Formula & Case & Functional & Remark & Mean adsorption energy per adsorbate (negative if bound) (9.1 per nm²) [eV] \\
\hline
NO-covered Si-terminated NbSi$_{2}$(10$\bar{1}$2) & 1.53 nm² of surface per periodic cell & rev-vdW-DF2 & not checked against measurements; the surface itself rearranges; at best metastable in rev-vdW-DF2; lies above a mixture of thinner and denser layers in rev-vdW-DF2 & -2.18 \\